First-principles data

near-interface carbon interstitial in SiO2/4H-SiC(1-100), 4H-SiC side of interface 2, 6.2 Å deep, C_1Si_2 in the +2 state, Si_4 in the -2 state / HSE (remark: one site in one model; the defect moves or rebonds away from this site) / net spin polarization N↑ − N↓ in charge state -2: 0.00 μ_B / shortest bond length of the C atom, to Si, charge state -2: 1.790 Å / IAO charge on the carbon atom (q = -2): -1.08 e